First-principles data

Task: estimate the DFT-PBEsol result for AsBaGeRh2 (#107) (+3% (001) biaxial strain).
Answer: cell volume per atom 21.2 A^3/atom

Q: What does DFT-PBEsol give for K2InCoO4 (Cm)?
A: The total magnetic moment per atom is 0.00 μB per atom.

Task: estimate the DFT-r2SCAN result for CoGa2Se4 (I-42m) (+1.5% biaxial strain in the (001) plane, other dimensions held).
Answer: ω_max(Γ) of the simulation cell 280.8 1/cm, maximum local spin moment 2.399 μB, E_strained − E_unstrained 3.556 meV atom⁻¹ and average in-plane normal stress (+ tensile, − compressive) 1.544 GPa

Q: What does DFT-PBEsol give for AuMnO2 (gold manganese oxide) (#12) (remark: not the ground state)?
A: The cell volume per atom is 12.2 A^3/atom.

Task: estimate the BEEF-vdW result for HfZr2Se3Te3 (Cm).
Answer: electronic DOS in a window of about ±0.2 eV centered on the Fermi energy 0.203 states/eV per atom

Task: estimate the GFN1-xTB (tight binding) result for InGa4P5 (I-4m2).
Answer: cell volume per atom 23.0 A^3/atom

Task: estimate the DFT (LDA) result for AlNaSSe3Zn2 (#8).
Answer: cell volume per atom 22.6 A^3/atom

Task: estimate the PET-OMat-S (machine-learned potential) result for CaAlNi4 intermetallic (#216).
Answer: formation energy per atom -0.24 eV atom⁻¹